Crystal; Space group; System; Method; Remark; Result
C40 tantalum disilicide(0001); -; t_film = 11.0 Å; DFT (r2SCAN); -; N(E) within ~0.2 eV of EF 0.685 states/eV per atom
HfZrCN(11-20); P3m1; t_film = 9.6 Å; DFT-PBE; -; N(E) within ~0.2 eV of EF 0.445 states/eV per atom
Ti2Ni2GeSi(100); Pmn2_1; t_film = 5.6 Å; DFT-PBE; -; N(E) within ~0.2 eV of EF 1.294 states/eV per atom
CoCu(11-20); P-6m2; t_film = 3.7 Å; DFT-PBE; -; "N(E) within ~0.2 eV of EF 1.042 states/eV per atom; spin polarisation of the electronic states near the Fermi level -66.41 %; largest local spin magnetic moment μ_spin 1.907 μB"
Cd2SSe; P4/mmm; -; DFT-PBEsol; doubtful; N(E) within ~0.2 eV of EF 0.118 states/eV per atom
orthorhombic rhodium monogermanide; -; -; AM05; -; N(E) within ~0.2 eV of EF 0.473 states/eV per atom
CaIn; I4/mmm; (100) surface, 7.3 Å film; DFT-PBEsol; -; N(E) within ~0.2 eV of EF 0.773 states/eV per atom
rock-salt tantalum(IV) carbide(110); Fm-3m; t_film = 6.3 Å; RPBE; -; N(E) within ~0.2 eV of EF 0.393 states/eV per atom
SnBi; -; (100)-oriented film, ca. 9 Å thick, outermost tin exchanged for indium; DFT (r2SCAN); doubtful; N(E) within ~0.2 eV of EF 0.486 states/eV per atom
PtAg; P-6m2; -; PBEsol+SOC; -; "N(E) within ~0.2 eV of EF 0.484 states/eV per atom; mean Fermi velocity ⟨vF⟩ 6.656 10⁵ m/s"
L12 Fe3Pd; Pm-3m; -; DFT-PBE; -; "N(E) within ~0.2 eV of EF 1.137 states/eV per atom; mean Fermi velocity ⟨vF⟩ 3.057 10⁵ m/s; spin polarisation of the electronic states near the Fermi level -73.20 %; largest local spin magnetic moment μ_spin 2.805 μB"
SrAlGe; P-6m2; (11-20) surface, 6.4 Å film; DFT (r2SCAN); doubtful; N(E) within ~0.2 eV of EF 0.381 states/eV per atom
fcc iridium(110); Fm-3m; t_film = 12.2 Å; DFT (r2SCAN); -; N(E) within ~0.2 eV of EF 1.238 states/eV per atom
RhCo2(10-10); P-3m1; t_film = 6.8 Å; DFT-PBE; -; "N(E) within ~0.2 eV of EF 1.386 states/eV per atom; spin polarisation of the electronic states near the Fermi level -42.27 %; largest local spin magnetic moment μ_spin 1.956 μB"
Li4Mg(100); C2/m; t_film = 6.8 Å; WC; -; N(E) within ~0.2 eV of EF 0.565 states/eV per atom
CdI2-type iron diiodide; -; 2D sheet, 4 ML; DFT (LDA); not the ground state; "N(E) within ~0.2 eV of EF 1.298 states/eV per atom; spin polarisation of the electronic states near the Fermi level -99.22 %; largest local spin magnetic moment μ_spin 3.450 μB"
Pt2Mo-type MoNi2; Immm; (001) surface, 3.8 Å film; DFT-PBE; -; N(E) within ~0.2 eV of EF 2.162 states/eV per atom
ScNbPTe2; R3m; 2D sheet, 3 ML; DFT (LDA); -; N(E) within ~0.2 eV of EF 0.710 states/eV per atom
Hf3Ge2(100); P4/mbm; t_film = 14.2 Å; DFT (r2SCAN); -; N(E) within ~0.2 eV of EF 0.677 states/eV per atom
PdNi(10-10); R-3m; t_film = 6.1 Å; DFT (r2SCAN); -; "N(E) within ~0.2 eV of EF 0.774 states/eV per atom; spin polarisation of the electronic states near the Fermi level -64.42 %; largest local spin magnetic moment μ_spin 1.065 μB"
AlRhCo2(110); Pmmm; t_film = 8.4 Å; DFT-PBEsol; -; "N(E) within ~0.2 eV of EF 1.241 states/eV per atom; spin polarisation of the electronic states near the Fermi level -52.15 %; largest local spin magnetic moment μ_spin 1.460 μB"
InAlCO; P3m1; -; DFT-PBEsol; -; N(E) within ~0.2 eV of EF 0.142 states/eV per atom
HfSnS2Se2; C2/m; -; PBE+D3(BJ); -; N(E) within ~0.2 eV of EF 0.168 states/eV per atom
Ti2CN(110); P4/mmm; t_film = 8.5 Å; DFT-PBEsol; -; N(E) within ~0.2 eV of EF 0.244 states/eV per atom
RuC2(100); Pmmn; t_film = 3.8 Å; optB88-vdW; -; N(E) within ~0.2 eV of EF 0.883 states/eV per atom
CaHfPt2(010); Amm2; t_film = 6.8 Å; DFT-PBEsol; -; N(E) within ~0.2 eV of EF 0.700 states/eV per atom
eta-AuSn4(110); Ccce; t_film = 11.5 Å; DFT (r2SCAN); doubtful; N(E) within ~0.2 eV of EF 0.389 states/eV per atom
PtNiSi2; Pmc21; (010) surface, 11.6 Å film; DFT-PBEsol; -; N(E) within ~0.2 eV of EF 0.486 states/eV per atom
GeSi2C2Sn(010); Cm; t_film = 5.1 Å; DFT (r2SCAN); -; N(E) within ~0.2 eV of EF 0.341 states/eV per atom
NbS2; R-3m; -; DFT (LDA); -; "N(E) within ~0.2 eV of EF 0.544 states/eV per atom; mean Fermi velocity ⟨vF⟩ 4.744 10⁵ m/s"
Ag3In; P-3m1; -; DFT (r2SCAN); -; "N(E) within ~0.2 eV of EF 0.287 states/eV per atom; mean Fermi velocity ⟨vF⟩ 11.41 10⁵ m/s"
CoRu; R-3m; (11-20) surface, 6.4 Å film; DFT (LDA); -; "N(E) within ~0.2 eV of EF 1.556 states/eV per atom; spin polarisation of the electronic states near the Fermi level -9.19 %; largest local spin magnetic moment μ_spin 1.352 μB"